Crystal  Symmetry  Functional  Magnetic moment [μB/atom]  measured
B2 CoFe  Pm3̄m, no. 221  WC  2.23  saturation moment per atom 2.35 μB (CsCl type (B2), atomically ordered)